Computed values

a-InGaZnO4 at a low density of 5.53 g/cm³, O atom (bonded to 1 Ga and 2 Zn; 1.55 Å from the defect) at interstitial H (charge +1; as a hydroxyl; nearest metals Zn at 2.3 Å, Ga at 2.5 Å, In at 2.6 Å, Zn at 2.8 Å and In at 2.9 Å) by DFT-r2SCAN (remark: such values missed their lab check; a learned potential made the glass) -> nuclear quadrupole coupling constant C_Q of ¹⁷O 3.10 MHz, EFG asymmetry parameter η 0.64